## hydroxylated monoclinic HfO2(-111), with 2.3 terminal OH and 2.3 bridging OH per nm², surface O atom (bonded to 2 Hf, and to Zr of the adsorbate; 0.7 Å below the adsorbate-free surface's top heavy atom) beside the adsorbed product of the step O-H* + O-Zr(NMe2)3* → (O)2Zr(NMe2)2* + HNMe2 (earlier: Zr(NMe2)4 binds at O-H and loses NMe2 as HNMe2), coverage 0.76 per nm²
r2SCAN ΔSCF on r2SCAN+rVV10 geometries results
remark: its lab check passed, but had no case like this; the product may have lower forms
O 1s core-level binding energy (CLBE, from the surface's pre-adsorption vacuum level, aligned to one measured peak): 534.73 eV
EB(O 1s) − EB(substrate O 1s): -0.48 eV
initial-state component of the O 1s binding energy shift with respect to the substrate line: -0.54 eV
final-state (screening) contribution to the O 1s binding energy shift from the substrate line: 0.06 eV